Calculated properties

## an S vacancy with added H near the interface of amorphous HfO2 on monolayer MoS2, 1.5 Å into the monolayer MoS2 from interface 1
r2SCAN+rVV10 results
remark: one site in one model; one charge is only metastable; the passivant doesn't stay bonded at the defect; its depth differs with its charge; the same calculation in HSE06 missed its lab check
E(-1/-2) − Ev, 1L-MoS2: 2.29 eV